| Compound | Space group | Functional | Formation enthalpy [eV per atom] |
|---|---|---|---|
| Ga4AuSr2Ge3 | P-4m2 | DFT-r2SCAN | -0.4 |
| CsCOF3 (cesium trifluoromethoxide) | P2_1/c | DFT-r2SCAN | -2.2 |